[GGA-PBE] LaN₂Y (P4/mmm): mixing enthalpy with respect to Fm3̄m LaN and Fm3̄m YN = 83.61 meV/atom